| compound | space group | theory | remark | result |
|---|---|---|---|---|
| NaNS3 | R-3c | GGA-PBEsol | without LO-TO splitting | top optical phonon 814 cm⁻¹ |
| LiBSnO₄ | I4̄ | PET-OMat-S (machine-learned potential) | - | volume 11.5 Å³ per atom |
| NiCu₃ | P6̄m2 | GGA-PBEsol | - | energy of formation 0.01 eV per atom |
| L10 AuCu | P4/mmm | GGA-PBEsol | - | density of states within about 0.2 eV of the Fermi level 0.305 states/eV per atom; mean Fermi velocity 10.80 10⁵ m/s; Drude plasma energy (mean over directions) 8.271 eV; Drude plasma energy (in the basal plane) 8.223 eV; Drude plasma energy (along c) 8.366 eV; resistivity times mean free path, ρλ (mean over directions) 8.167 10⁻¹⁶ Ω m² |